Calculated properties

Calculations on WYAs3 (No. 11) (-0.5% (001) biaxial strain) with MACE-MPA-0 (machine-learned potential) yield a V/N of 30.0 Å3/atom.